Simulation summary

| Crystal | Symmetry | Case | Theory | Remark | Result |
|---|---|---|---|---|---|
| Au3In2Bi | Cmcm | (010) surface, 3.8 Å film | SevenNet-l3i5 (machine-learned potential) | - | surface energy 0.34 J/m² |
| Na₅AgAs₂S₈ | Pm, No. 6 | - | r2SCAN meta-GGA | doubtful | extinction coefficient at 589 nm 0.015 |
| Au5Zn2Al2 | C2/m | (010) surface, 4.4 Å film | HSE06 hybrid DFT | - | work function 4.56 eV |
| WMoS₂Se₂ | Pmc2₁, No. 26 | nanosheet, layer number N = 1 | DFT-LDA | - | ionization energy 5.75 eV |
| Fe₆CoGe | R-3m, No. 166 | neutral boron at an interstitial site, supercell size: 32 atoms, reference: pure elements | DFT (PBEsol) | - | formation energy 1.01 eV |
| RbCl3 | P-1 | (100) surface, 22.0 Å film | EV93 | doubtful: the run may have ended in a false, metastable or unconverged electronic or spin state | electron affinity 4.24 eV |
| Ti₄InSiC₂(11-20) | P-6m2, No. 187 | film thickness 4.6 Å | vdW-DF2 | - | density of states within about 0.2 eV of the Fermi level 0.732 states/eV per atom |
| NbSn₂(001) | I4/mmm, No. 139 | film thickness 9.3 Å | HSE06 hybrid DFT | - | density of states within about 0.2 eV of the Fermi level 0.437 states/eV per atom |
| tantala (Ta₂O₅) | Pmmn, No. 59 | substitutional platinum impurity at the tantalum site, x_Pt = 12.5% | HLE17 | - | net spin moment of the cell 1 μB; largest spin moment on one atom 0.294 μB |
| Ti4GaS8 | F-43m | Br substituting for S (3-fold site), 3.12% Br | r2SCAN meta-GGA | - | density of states within about 0.4 eV of the Fermi level 0.677 states/eV per atom |
| potassium hexafluoronickelate (K₂NiF₆) | Fm-3m, No. 225 | (110) facet, film thickness 5.7 Å | r²SCAN+rVV10 | - | electron affinity 5.97 eV |
| NbCoP(10-10) | P-62m, No. 189 | film thickness 20.8 Å | HISS | - | calculated band gap 0.00 eV |